DFT results

1. SrEu2Zn in P4/mmm, (001) surface: RPBE adsorption energy of whole N2 in RPBE -1.91 eV
2. MoNiB2 in Pnma, (210) surface: RPBE (remark: on (210), next to B, Mo and Ni, at a higher saddle than the lowest, with the bond at 1.83 Å) transition-state energy for splitting N2 in RPBE 1.04 eV
3. Sr<sub>3</sub>CaTi<sub>4</sub>O<sub>12</sub> in Pm: r2SCAN volume 11.8 Å³/atom
4. Fe<sub>5</sub>Ge in C2/m, (201) face: r2SCAN surface energy 2.18 J/m2